{"formula": "out-diffusion of oxygen at the stepped (10-15) surface of ruthenium", "case": "the most weakly bound atom of an adsorbed layer of 14.8 O atoms/nm² (15 per cell), with the others left on the surface, from its most stable site 2.15 to 4.3 Å deep to that up to 2.15 Å deep", "xc": "r2SCAN+rVV10 on rescaled rev-vdW-DF2 geometries", "remark": "not checked against measurements", "overall barrier (without zero-point energy) [eV]": 1.54}
{"formula": "a-Al2O3 with F at an areal density of 7.2 × 10¹⁴ cm⁻²", "case": "etch step *AlF + *O + HF(g) + HF(g) → *AlF-F + *O-H + HF(g) (HF splitting its H-F bond over AlF and O, with a second HF as the proton's relay), at a site with one Al that starts bonded to F at 1.78, O at 1.80, O at 1.88, O at 1.88 and O at 1.88 Å, 1.11 nm² cell", "xc": "RPBE//r2SCAN+rVV10", "remark": "not checked against measurements; a better way to the gas may need less; a higher saddle may lie on the way; a lower path may exist; one patch of a glass that a learned potential made; one site of one small amorphous model; the surface is metastable, as it has a lower form", "overall barrier (largest rise from any state to a later one, desorption included) [eV]": 0.67}
{"formula": "outward diffusion of S at the Al-terminated γ-TiAl(110) surface", "case": "indices of the four-atom cell, 1.5 S atoms/nm², from its most stable site up to 2.15 Å deep to that on the surface", "xc": "r2SCAN+rVV10 on rescaled rev-vdW-DF2 geometries", "remark": "not checked against measurements; the slab may have a lower magnetic state; metastable, as a structure with a displaced host atom lies lower; the saddle leads to a state with a displaced host atom", "overall barrier (without zero-point energy) [eV]": 0.99}
{"formula": "out-diffusion of nitrogen at the stepped (321) surface of molybdenum", "case": "the most weakly bound atom of an adsorbed layer of 5.4 N atoms/nm² (3 per cell), with the others left on the surface, from its most stable site 2.15 to 4.3 Å deep to that up to 2.15 Å deep", "xc": "RPBE on rescaled rev-vdW-DF2 geometries", "remark": "not checked against measurements; a whole plane shifted sideways, so it may depend on the slab's size", "overall barrier (without zero-point energy) [eV]": 1.07}
{"formula": "N diffusion away from the bulk at the Al-terminated Al3Ta(110) surface", "case": "1.4 N atoms/nm², from its most stable site 2.15 to 5 Å deep to that up to 2.15 Å deep", "xc": "rev-vdW-DF2", "remark": "not checked against measurements", "overall barrier (without zero-point energy) [eV]": 1.06, "zero-point correction to the barrier [eV]": -0.01, "rate prefactor (300 °C) [s⁻¹]": 7.2e+12}
{"formula": "outward diffusion of S at the Ti(0001) surface", "case": "1.9 S atoms/nm², from its most stable site 2.15 to 4.3 Å deep to that up to 2.15 Å deep", "xc": "BEEF-vdW on rescaled rev-vdW-DF2 geometries", "remark": "not checked against measurements; magnetic, but relaxed without spin", "overall barrier (without zero-point energy) [eV]": 1.58}
{"formula": "monoclinic ZrO2(-111) ALD starting surface with 4.5 bridging hydroxyls (OH) per nm²", "case": "reaction O-H* + Zr(NMe2)4 → O-Zr(NMe2)3* + HNMe2 (first ligand exchange), 1.33 nm² cell", "xc": "r2SCAN+rVV10", "remark": "this method missed its lab check on barriers; a higher saddle may lie on the way; a lower path may exist; the path ends above the lowest product, and the step's own rise may be far lower", "overall barrier (largest rise from any state to a later one, desorption included) [eV]": 0.73}
{"formula": "near-surface F diffusion into the Si-terminated ZrSi2(021) slab", "case": "axes c < a < b, the most weakly bound atom of an adsorbed layer of 9.8 F atoms/nm² (6 per cell), with the others left on the surface, from its most stable site on the surface to that up to 2.58 Å deep", "xc": "BEEF-vdW on rescaled rev-vdW-DF2 geometries", "remark": "not checked against measurements; a whole plane shifted sideways, so it may depend on the slab's size; the saddle leads to a state with another adatom moved", "overall barrier (without zero-point energy) [eV]": 4.11}
{"formula": "Re(0001) with a terrace O coverage of 3.8 nm⁻²", "case": "etch step *ReO2 + *O → ReO3(g) (the Re is an adatom, and takes O from the terrace), 1.05 nm² cell", "xc": "r2SCAN+rVV10", "remark": "not checked against measurements; a higher saddle may lie on the way; the open-shell product is less sure", "overall barrier (largest rise from any state to a later one, desorption included) [eV]": 5.42}
{"formula": "(100)-oriented β-ZrF4 surface", "case": "ligand transfer F* + TiBr4 → Br* + TiFBr3, which hands Br to a top Zr atom (originally bonded to 6 F), 1.54 nm² cell", "xc": "rev-vdW-DF2//r2SCAN+rVV10", "remark": "r2SCAN+rVV10 missed its lab check on barriers; a higher saddle may lie on the way; a more strongly bound state lies off this path; the saddle may be that of another motion", "overall barrier (largest rise from any state to a later one, desorption included) [eV]": 0.57}
{"formula": "outward H diffusion at the Si-terminated (10-11) facet of hexagonal MoSi2", "case": "the most weakly bound atom of an adsorbed layer of 9.8 H atoms/nm² (7 per cell), with the others left on the surface, from its most stable site 2.15 to 4.3 Å deep to that up to 2.15 Å deep", "xc": "RPBE on rescaled rev-vdW-DF2 geometries", "remark": "not checked against measurements", "overall barrier (without zero-point energy) [eV]": 0.39}
{"formula": "rutile SnO2(110), hydroxylated with 4.7 terminal OH/nm² and 4.7 bridging OH/nm²", "case": "reaction O-SnMe(NMe2)2* + H2O → O-SnMe(NMe2)(OH)* + HNMe2 (co-reactant's ligand exchange; following O-H* + SnMe(NMe2)3 → O-SnMe(NMe2)2* + HNMe2; the grafted Sn is bonded to one O and one OH of the surface), 1.29 nm² cell", "xc": "r2SCAN+rVV10", "remark": "this method missed its lab check on barriers; a barrierless path may exist; a lower path may exist; a structure isn't fully relaxed; charge probably enters the slab's conduction band, so it's sensitive to the k-mesh and method; no saddle was found; sensitive to the slab's thickness", "overall barrier (largest rise from any state to a later one, desorption included) [eV]": 0.67}
{"formula": "near-surface O diffusion into the Si-terminated TaSi2(10-12) slab", "case": "the most weakly bound atom of an adsorbed layer of 9.8 O atoms/nm² (10 per cell), with the others left on the surface, from its most stable site on the surface to that up to 2.15 Å deep", "xc": "r2SCAN+rVV10 on rescaled rev-vdW-DF2 geometries", "remark": "not checked against measurements; metastable, as a structure with one of the layer's atoms under the surface lies lower; a whole plane shifted sideways, so it may depend on the slab's size", "overall barrier (without zero-point energy) [eV]": 2.37}
{"formula": "OH-terminated α-cristobalite SiO2(101) with 4.9 OH nm⁻² as single silanols", "case": "reaction O-Al(NMe2)2* + NH3 → O-Al(NH2)(NMe2)* + HNMe2 (co-reactant's ligand exchange; following O-H* + Al(NMe2)3 → O-Al(NMe2)2* + HNMe2; the grafted Al is bonded to one O and one OH of the surface), 1.63 nm² cell", "xc": "HSE06-D3(BJ)//r2SCAN+rVV10", "remark": "r2SCAN+rVV10 missed its lab check on barriers; a higher saddle may lie on the way; the path ends above the lowest product, and the step's own rise may be far lower; the saddle covers only a later part of the step", "overall barrier (largest rise from any state to a later one, desorption included) [eV]": 1.87}
{"formula": "N diffusing inward at the Si-terminated C49-TiSi2(021) surface", "case": "axes a < c < b, 1.2 N atoms/nm², from its most stable site up to 2.37 Å deep to that 2.37 to 4.73 Å deep", "xc": "RPBE on rescaled rev-vdW-DF2 geometries", "remark": "not checked against measurements; the real surface would probably be partly covered by its own adatoms", "overall barrier (without zero-point energy) [eV]": 1.52}
{"formula": "(100) facet of δ-ZnCl2", "case": "ligand transfer Cl* + Sn(acac)2 → acac* + SnCl(acac), which hands acac to a top Zn atom (originally bonded to 4 Cl), 1.82 nm² cell", "xc": "HSE06-D3(BJ)//r2SCAN+rVV10", "remark": "r2SCAN+rVV10 missed its lab check on barriers; a lower path may exist; includes a rearrangement after desorption; no saddle was found", "overall barrier (largest rise from any state to a later one, desorption included) [eV]": 1.16}
{"formula": "outward diffusion of H at the Pd(111) surface", "case": "the most weakly bound atom of an adsorbed layer of 10.1 H atoms/nm² (6 per cell), with the others left on the surface, from its most stable site 2.15 to 4.3 Å deep to that up to 2.15 Å deep", "xc": "r2SCAN+rVV10 on rescaled rev-vdW-DF2 geometries", "remark": "not checked against measurements", "overall barrier (without zero-point energy) [eV]": 0.14}
{"formula": "out-diffusion of nitrogen at the stepped (211) surface of rhodium", "case": "1.4 N atoms/nm², from its most stable site up to 2.15 Å deep to that on the surface", "xc": "BEEF-vdW on rescaled rev-vdW-DF2 geometries", "remark": "the same calculation in rev-vdW-DF2 missed its lab check", "overall barrier (without zero-point energy) [eV]": 0.21}
{"formula": "outward F diffusion at Al-terminated θ-CuAl2(001)", "case": "1.4 F atoms/nm², from its most stable site 2.15 to 5 Å deep to that up to 2.15 Å deep", "xc": "rev-vdW-DF2", "remark": "not checked against measurements", "overall barrier (without zero-point energy) [eV]": 0.66, "zero-point correction to the barrier [eV]": -0.02, "rate prefactor (300 °C) [s⁻¹]": 4.1e+12}
{"formula": "α-AlF3(01-12) at its sixfold site", "case": "ligand transfer F* + HCl → Cl* + HF, which hands Cl to a top Al atom (originally bonded to 6 F), 1.92 nm² cell", "xc": "r2SCAN+rVV10", "remark": "this method missed its lab check on barriers; a higher saddle may lie on the way; a lower path may exist; a more strongly bound state lies off this path; the barrier may be largely the molecule's release from another site; the saddle may be that of another motion", "overall barrier (largest rise from any state to a later one, desorption included) [eV]": 1.50}
{"formula": "outward migration of fluorine at the Si/Ti-terminated (210) surface of TiSi", "case": "axes b < c < a, 1.0 F atoms/nm², from its most stable site up to 2.15 Å deep to that on the surface", "xc": "rev-vdW-DF2", "remark": "not checked against measurements; a host atom moved far off its site", "overall barrier (without zero-point energy) [eV]": 0.41, "zero-point correction to the barrier [eV]": -0.01, "rate prefactor (300 °C) [s⁻¹]": 4.2e+12}
{"formula": "InF3 surface with (01-12) orientation", "case": "ligand transfer F* + SnCl4 → Cl* + SnFCl3, which hands Cl to a top In atom (originally bonded to 6 F), 1.17 nm² cell", "xc": "HSE06-D3(BJ)//r2SCAN+rVV10", "remark": "r2SCAN+rVV10 missed its lab check on barriers; a higher saddle may lie on the way; a lower path may exist; a more strongly bound state lies off this path; the barrier may be largely the molecule's release from another site; the saddle may be that of another motion", "overall barrier (largest rise from any state to a later one, desorption included) [eV]": 1.32}
{"formula": "fivefold-coordinated site on ScF3(100)", "case": "ligand transfer F* + TiCl4 → Cl* + TiFCl3, which hands Cl to a top Sc atom (originally bonded to 5 F), 1.62 nm² cell", "xc": "r2SCAN+rVV10", "remark": "this method missed its lab check on barriers; a higher saddle may lie on the way; a lower path may exist; a more strongly bound state lies off this path", "overall barrier (largest rise from any state to a later one, desorption included) [eV]": 1.56}
{"formula": "GaAs (001) (beta2(2x4) reconstruction, otherwise clean)", "case": "reaction PH3(g) + Cl* → PH2* + HCl(g) (exchange with a surface group; the molecule's H atom bonds to the surface group's Cl atom, and the rest of the molecule stays on the surface) at a surface Ga atom at the trench's edge, a neighbouring As bears H, 2.55 nm² cell", "xc": "ωB97M-V//r2SCAN+rVV10", "remark": "not checked against measurements; a higher saddle may lie on the way; the barrier may be largely the molecule's release from another site; the path ends above the lowest product, and the step's own rise may be far lower", "overall barrier (largest rise from any state to a later one, desorption included) [eV]": 2.37}
{"formula": "hydroxylated β-Ga2O3(010), with 5.8 terminal OH and 5.8 bridging OH per nm²", "case": "reaction O-H* + Sn(OMe)4 → O-Sn(OMe)3* + MeOH (first ligand exchange), 1.37 nm² cell", "xc": "ωB97M-V//r2SCAN+rVV10", "remark": "r2SCAN+rVV10 missed its lab check on barriers; a higher saddle may lie on the way; other bonds change too; the path ends above the lowest product, and the step's own rise may be far lower", "overall barrier (largest rise from any state to a later one, desorption included) [eV]": 3.03}
{"formula": "amorphous form of HfF4", "case": "ligand transfer F* + Ga(CH3)3 → CH3* + GaF(CH3)2, which hands CH3 to a top Hf atom (originally bonded to 6 F), 1.39 nm² cell", "xc": "r2SCAN+rVV10", "remark": "this method missed its lab check on barriers; a higher saddle may lie on the way; a more strongly bound state lies off this path; one site of one small amorphous model", "overall barrier (largest rise from any state to a later one, desorption included) [eV]": 1.95}
{"formula": "NH2/H-terminated GaN(10-10) (one NH2 per surface Ga, one H per surface N)", "case": "reaction N-H* + Ti(NMe2)4 → N-Ti(NMe2)3* + HNMe2 (first ligand exchange), 0.99 nm² cell", "xc": "rev-vdW-DF2//r2SCAN+rVV10", "remark": "r2SCAN+rVV10 missed its lab check on barriers; includes a rearrangement after desorption", "overall barrier (largest rise from any state to a later one, desorption included) [eV]": 0.82}
{"formula": "migration of the B atom deeper into W at its (110) surface", "case": "1.8 B atoms/nm², from its most stable site on the surface to that up to 2.15 Å deep", "xc": "r2SCAN+rVV10 on rescaled rev-vdW-DF2 geometries", "remark": "not checked against measurements; a lower route may have been missed", "overall barrier (without zero-point energy) [eV]": 2.79}
{"formula": "hydroxylated hexagonal La2O3(0001), with 10.0 OH per nm²", "case": "etch step *La + *OH + HF(g) → *La-F + H2O(g) (HF turning OH into H2O), 1.20 nm² cell", "xc": "HSE06-D3(BJ)//r2SCAN+rVV10", "remark": "not checked against measurements; a better way to the gas may need less; a higher saddle may lie on the way; the saddle covers only a later part of the step; the surface has many forms, and lower ones may exist; the surface is metastable, as it has a lower form", "overall barrier (largest rise from any state to a later one, desorption included) [eV]": 1.00}
{"formula": "outward migration of B at the δ-Ni2Si(100) surface with Ni termination", "case": "axes b < a < c, 1.9 B atoms/nm², from its most stable site 2.15 to 4.3 Å deep to that up to 2.15 Å deep", "xc": "RPBE on rescaled rev-vdW-DF2 geometries", "remark": "not checked against measurements; a host atom moved far off its site; metastable, as a structure with a displaced host atom lies lower; a whole plane shifted sideways, so it may depend on the slab's size", "overall barrier (without zero-point energy) [eV]": 0.38}
{"formula": "hydroxylated monoclinic HfO2 (-111) with terminal OH, bridging OH and H2O densities of 2.3, 2.3 and 2.3 nm⁻² respectively", "case": "reaction O-H* + Sn(NMe2)4 → O-Sn(NMe2)3* + HNMe2 (first ligand exchange), 1.31 nm² cell", "xc": "rev-vdW-DF2//r2SCAN+rVV10", "remark": "r2SCAN+rVV10 missed its lab check on barriers; a barrierless path may exist; the path ends above the lowest product, and the step's own rise may be far lower", "overall barrier (largest rise from any state to a later one, desorption included) [eV]": 0.96}
{"formula": "LiF(100)", "case": "ligand transfer F* + SiI(CH3)3 → I* + SiF(CH3)3, which hands I to a top Li atom (originally bonded to 5 F), 1.18 nm² cell", "xc": "ωB97M-V//r2SCAN+rVV10", "remark": "r2SCAN+rVV10 missed its lab check on barriers; the product has a lower form", "overall barrier (largest rise from any state to a later one, desorption included) [eV]": 1.51}